Compound; Functional; Adsorption energy of the last O atoms [eV]; Mean O adsorption energy [eV]
oxygen on Ti(0001), after 10 L of O2 at 450 K; the mean of r²SCAN and BEEF-vdW; -5.80; -5.93